First-principles data

Formula; Symmetry; Case; Method; Result
KRh₂Sb₂; No. 139; -; r2SCAN+rVV10; formation energy -0.53 eV per atom
K2Pb2Te3; I213; -; r2SCAN+rVV10; volume 35.4 Å³ per atom
CaAl2O4; P21/m; (010) surface; r2SCAN; ionization potential 5.61 eV
Ti2RuAl; Pmma; (100) surface; PBEsol; surface energy 2.00 J/m²
W₃Mo₃Te₈; No. 146; -; r2SCAN+rVV10; "shear modulus 17 GPa; Young's modulus 45 GPa"
SrAl₃; No. 194; -; r2SCAN; net magnetic moment 0.00 μB per atom
Mg₁₂Zn₇Al₂; No. 147; (0001) slab; the study of adsorption in HSE06 (starting from r2SCAN's structures); "adsorption energy of Cl by HSE06 -1.67 eV; adsorption energy of OH by HSE06 -1.50 eV; adsorption energy of Cl less that of OH by HSE06 -0.17 eV"
Fe₃Al₃Si₂; No. 52; (013) slab; r2SCAN; adsorption energy of whole NH3 in r2SCAN -1.06 eV
Ni₃Pt₁₃Cu₂; No. 65; -; r2SCAN; bulk modulus 246 GPa
Fe3Pd2Au; C2/m; -; r2SCAN; "density 11.26 g/cm³; energy above competing phases 60 meV/atom; cohesive energy 4.32 eV/atom; states at Fermi level 0.66 per eV per atom"
HfCu₂Si₂; No. 164; -; r2SCAN; net magnetic moment 0.00 μB per atom
Ni₄SnGe; No. 11; (001) slab, ISPIN = 1; r2SCAN; work function 4.54 eV